DFT results

r²SCAN-D4//ωB97X-D3(BJ) run on gas-phase TaFCl4 fragmenting into TaFCl3 and atomic chlorine (remark: not checked against measurements) finished: 0 K bond dissociation energy = 3.98 eV
ωB97M-V//ωB97X-D3(BJ) run on the gas-phase dissociation RhCp(CO)(NMe3) → RhCp(CO) + NMe3 (remark: not checked against measurements; a ground state's spin is unsure) finished: 0 K bond dissociation energy = 1.42 eV
r²SCAN+rVV10 run on (110)-cut slab of B1-MgO (Fm-3m) with 5 cationic layers and vacuum on both sides, clean surface (remark: not checked against measurements) finished: separation of cation layers 1 and 2 (layer 1 outermost, mean of the two faces) = 1.298 Å, separation of cation layers 2 and 3 (layer 1 outermost, mean of the two faces) = 1.541 Å
HSE06 on r²SCAN geometries run on glassy InGaZnO4, Zn atom (neighbours O at 1.98, 2.12, 2.14 and 2.20 Å; H at 1.64 Å; nearest metal Zn at 2.69 Å; 1.64 Å from the defect) at an O vacancy holding one H (charge -1; as H on metal; the missing O was bonded to 1 In, 1 Ga and 2 Zn; nearest metals Zn at 1.9 Å, Zn at 2.1 Å, In at 2.7 Å, Ga at 2.7 Å and Zn at 3.1 Å) (remark: such values missed their lab check; a learned potential made the glass; metals trap two of the electrons, and in HSE06 such forms are almost never as stable as charge +1) finished: ⁶⁷Zn quadrupolar coupling constant C_Q = 25.9 MHz, η_Q = 0.25
DFT (PBEsol) run on hydroxylated α-cristobalite SiO2(101) (single silanols, 4.9 OH/nm²), band of the O-H stretch of OH bonded to Si (the lower in wavenumber of 2 such; one mode per cell) at the reacting site before the step O-SiH2I* + H2O → O-SiH2(OH)* + HI (earlier: SiH2I2 binds at O-H and loses I as HI), cell area 1.6 nm² finished: bond length averaged over the stretching bonds = 0.982 Å
r²SCAN+rVV10 run on H2S on F-terminated Si(111), all top-layer Si dangling bonds capped by F, undissociated, 0.87 molecules/nm² (remark: an idealized termination) finished: distortion energy of the surface on adsorption = 0.13 eV, adsorbate strain energy (distortion/interaction analysis) = 0.00 eV, interaction energy of adsorbate and substrate frozen in their adsorbed geometries = -0.31 eV, ΔE_c,nl on adsorption (nonlocal dispersion term) = -0.14 eV, zero-point energy change upon adsorption (ΔZPE) = 0.06 eV, maximum harmonic frequency of the adsorbate = 2707 cm-1
HSE06//r²SCAN+rVV10 run on hydroxylated α-phase Al2O3(0001) with 15.3 bridging OH per nm², after adsorbing 4.4 HCl per nm², 1.37 nm² surface cell finished: vacuum level offset between the modified and unmodified surfaces (modified minus unmodified), referenced to the bulk-like region of the slab = 3.04 eV
rev-vdW-DF2 run on CN-covered Co/Si-terminated CoSi(100), surface cell area 1.17 nm² (remark: the surface itself rearranges) finished: work function at a coverage of 8.5 per nm² = 7.07 eV, average Bader charge per adsorbate at a coverage of 8.5 nm⁻² = -0.88 e
RPBE on r²SCAN+rVV10 geometries run on one K atom on a free-standing 1H-MoS2 sheet with a MoS3 vacancy complex cut from the top side, three S neighbours of the missing Mo being absent (remark: the same calculation in r2SCAN+rVV10 missed its lab check) finished: depth of the deepest binding site below the free-atom energy (positive if bound) = 2.36 eV, energy at the top of the pass-through barrier, relative to the atom far from the sheet = 1.21 eV, ΔE_min (ref. adatom on pristine sheet) = -1.14 eV, energy at the through-sheet saddle point with respect to an adatom on the defect-free sheet = 2.43 eV
ωB97M-V/SMD//B3LYP-D4 run on Si–N bond cleavage by F⁻ in the silicon nitride cluster model SiF3-NHSiH3 in aqueous solution, plus 3 explicit H2O, etchant conc. 1 M, proceeding associatively (remark: this method missed its lab check) finished: electronic energy ΔE of transition state 4 (Si–N bond rupture) referenced to the free reactants = -107.5 kJ mol⁻¹, electronic energy of the product complex relative to the isolated reactants = -125.8 kJ mol⁻¹
LAK run on stack of orthorhombic Hf0.5Zr0.5O2 between TiN(111) electrodes with 5.6 more O per nm² (remark: one small model of the interface) finished: ΔN_Bader/A of the electrode (positive for electrons gained) = -9.97 per nm²
HSE06//r²SCAN+rVV10 run on AlN(10-10), with one NH2 on each top Al and one H on each top N (remark: a thin slab's edges, which may be those of its other face) finished: E_VBM vs. vacuum level = -5.92 eV
optB88-vdW//rev-vdW-DF2 run on reaction of adsorbed H2O with adsorbed Cl to form adsorbed HCl and adsorbed OH on the Si-terminated (112) surface of MoSi2 in the tetragonal structure (remark: not checked against measurements) finished: reaction energy for separately adsorbed reactants and products = 0.28 eV
ωB97X-D3(BJ) run on gaseous TeCl(OiPr), name: chloro(isopropoxo)tellurium finished: ZPE correction = 2.718 eV
PBE0-D3(BJ)//ωB97X-D3(BJ) run on gas-phase dissociation Ga(OMe) → Ga + OCH3 (remark: not checked against measurements) finished: 0 K bond dissociation energy = 3.90 eV
HSE06 + one-dimensional multiphonon theory run on 4H-silicon carbide (space group P6_3mc), V_{C}-V_{C} pair, both defects at cubic (k) sites of the C sublattice, net magnetic moment 1 μB when the charge is +1 and 0 μB when it is 0 (remark: from an extrapolated curve; other routes probably dominate; such values missed their lab check badly, and real capture can be far faster) finished: direct nonradiative multiphonon electron capture cross section at T = 300 K, initial charge state +1 = 5.7e-19 cm², direct nonradiative multiphonon electron capture cross section at T = 150 K, initial charge state +1 = 4.5e-19 cm², direct nonradiative multiphonon electron capture cross section at T = 450 K, initial charge state +1 = 1.2e-18 cm², C_n (300 K, direct multiphonon capture, defect charge q = +1 before capture) = 1.1e-11 cm³/s, thermal activation energy of σ_n near 300 K, electron capture at q = +1 = 0.03 eV
HSE06 on r²SCAN geometries run on amorphous In-Ga-Zn oxide (In:Ga:Zn = 1:1:4), Zn atom (bonded to 5 O at 1.96 to 2.18 Å), defect-free, quenched sample 4 (remark: such values missed their lab check; a learned potential made the glass) finished: ⁶⁷Zn quadrupolar coupling constant C_Q = -18.8 MHz
ωB97M-V//ωB97X-D3(BJ) run on gas-phase dissociation In(CH2SiMe3)Cl2 → InCl2 + CH2SiMe3 (remark: not checked against measurements) finished: 0 K bond dissociation energy = 2.80 eV
DFT (r2SCAN) run on V_O with 2 added H near the a-Al2O3/a-InGaZn4O7 interface, 1.9 Å from interface 1 on the amorphous Al2O3 side (remark: one site in one model; one charge is only metastable; the same calculation in HSE06 missed its lab check) finished: (+2/0) charge transition level above the VBM of amorphous InGaZn4O7 = 2.38 eV
rev-vdW-DF2 run on the reaction BHCl2* → BHCl* + Cl* on Mo(321) (remark: not checked against measurements) finished: reaction energy for separately adsorbed reactants and products = -1.28 eV
DFT (r2SCAN) run on N3≡Ga• dangling bond near the Si3N4/Al0.25Ga0.75N polar-face interfaces, 0.6 Å into the Al0.25Ga0.75N from interface 1, the metal face, (0001), of Al0.25Ga0.75N against Si3N4, total charge 0, reaction: Ga-H + HF → Ga-F + H2 (remark: one path at one site in one model; the bonds that change differ from those named; the start was held apart, and is no minimum; a doubtful saddle; no saddle lies above both ends; only H's modes are counted; not checked against measurements) finished: ZPE correction to the forward barrier (H) = 0.000 eV, zero-point energy of the transition state minus that of the reactant state, with deuterium = 0.000 eV, ΔE_ZPE,rev (H) = 0.013 eV, zero-point correction to the reverse barrier with deuterium = 0.009 eV, zero-point energy correction to the reaction energy, with hydrogen = -0.013 eV, zero-point energy contribution to ΔE of reaction, with deuterium = -0.009 eV
RPBE//rev-vdW-DF2 run on C2H4* → CH2CH* + H* on the Al-terminated Al3Ti(110) surface finished: E_TS relative to the gas-phase reactant = 1.01 eV
ωB97M-V//PBE0-D3(BJ) run on gas-phase reaction Al(CH3CH(CH2)CH3)2(CH3O) → Al(CH3CH(CH2)CH3)(CH3CHCH2)(CH3O) + CH3 (remark: not checked against measurements) finished: Δ_rH(298 K) = 333.0 kJ mol⁻¹
PBEsol + Landauer transport run on Mn at the Σ5 (210)[001] symmetric tilt grain boundary in fcc Ir, replacing Ir, 1.21 solute atoms per nm² (remark: the same calculation in r2SCAN missed its lab check on pure metals' clean boundaries; what a magnetic solute adds depends strongly on the functional; may not be converged) finished: specific resistance of the spin-up channel = 0.964 fΩ m², spin-down resistance-area product = 0.992 fΩ m²
DFT (r2SCAN) run on wurtzite zinc(II) oxide (space group P6_3mc), H_{i}-Na_{Zn} pair, charge 0, Cs symmetry, local vibrational mode: the 4th highest of 4, mostly of atoms other than the defect's H, in a phonon gap (remark: its lab check passed, but had no case like this) finished: change in harmonic wavenumber upon deuteration at the defect's H site = -6.1 cm-1, harmonic H/D frequency ratio with the defect's H replaced by D = 1.019, ¹⁶O → ¹⁸O isotope shift of the harmonic frequency for an O atom 0.97 Å from the defect H atom = -11.7 cm-1
LAK ΔSCF on r²SCAN geometries run on m-phase HfO2(001) contacted on both sides by Ti3AlC(001), C atom (bonded to 6 Ti at 2.02 to 2.15 Å; 2.0 Å into the electrode from the electrode's outer plane) in a stack (remark: atoms' shifts narrowly missed their lab check; one small model of the interface; the stack's own moments are left out) finished: C 1s CEBE (zero at E_F, scale calibrated to one measured line) = 282.02 eV, C 1s chemical shift from the mean binding energy in the electrode interior = 0.02 eV
hybrid DFT (HSE06) run on monoclinic HfO2 (space group P21/c), Si on Hf's site, net spin 0 μB at charge 0 and 1 μB at charge -1, in a metastable form at charge 0 (remark: one vibration describes it poorly; from an extrapolated curve; such barriers missed their lab check, and real ones can be far lower) finished: classical barrier for electron capture at charge state 0 (configuration-coordinate diagram) = 0.35 eV, Marcus activation energy for electron capture by the defect in charge state 0 = 0.15 eV
PBE0-D3(BJ)//ωB97X-D3(BJ) run on gas-phase dissociative ionization e⁻ + Ta(NEt2)2 → Ta(NEt2) + NEt2⁺ (rearranged) + 2 e⁻ (remark: not checked against measurements) finished: E_th (thermochemical, 0 K) = 9.07 eV
PBEsol + Boltzmann transport with a constant mean free path run on La3Sn4 (space group Cmcm), r²SCAN geometry, a < b < c setting (remark: the same calculation in r2SCAN missed its lab check) finished: apparent Hall density at T = 295 K based on the magnitude of the average R_H = 0.651 ×10²² cm⁻³, 295 K Hall mobility per nm of MFP = 2.60 cm²/Vs
scalar-relativistic PBE0 run on neutral Sr atom interacting with a neutral Sn atom in vacuum, lowest-energy state found, with respect to the isolated atoms (remark: not checked against measurements) finished: interatomic potential at 1.3 Å = 72.65 eV, interatomic potential at 1.4 Å = 50.36 eV, interatomic potential at 1.5 Å = 34.98 eV, interatomic potential at 1.6 Å = 24.33 eV, interatomic potential at 1.8 Å = 11.83 eV, interatomic potential at 2 Å = 5.773 eV
PBE0-D3(BJ)/SMD//B3LYP-D4 run on the aqueous cleavage of the Si-O bond of Si(OSiH3)2(CH3)-OSiH3 (a cluster model of a low-k organosilicate) by acid hydrolysis with H3O⁺, 3 further explicit waters, etchant at 1 mol/L, associative path (remark: this method missed its lab check; probably too high, as the hydronium must stay beside the bond) finished: reactant-complex free energy at 25 °C, referenced to the free reactants = 40.6 kJ mol⁻¹, ΔG at 25 °C from the separated reactants to the first transition state (Si–O bond formation with hydrogen transfer) = 96.9 kJ mol⁻¹, ΔG(separated reactants → intermediate adduct) at 25 °C = 86.0 kJ mol⁻¹, ΔG(isolated reactants → transition state 2) for cleavage of the Si–O bond at 25 °C = 92.8 kJ mol⁻¹, G(product complex) − G(separated reactants) at 25 °C = 56.1 kJ mol⁻¹
HISS run on incorporated water (one molecule, as H2O or two hydroxyls) in amorphous In-Ga-Zn-O with [In]:[Ga]:[Zn] = 5:1:6, at a site beside a void where it rests at charge 0 as two hydroxyls, with O bonded to Zn at 2.09 Å, In at 2.27 Å, In at 2.30 Å, and O bonded to Zn at 1.96 Å, Zn at 2.05 Å, Zn at 2.23 Å (remark: a learned potential made the glass; not checked against measurements, and a related check on crystals missed; one site in one model; includes a lasting rearrangement of the glass) finished: dissociation energy ΔE_diss (intact molecule → two hydroxyls) = -0.23 eV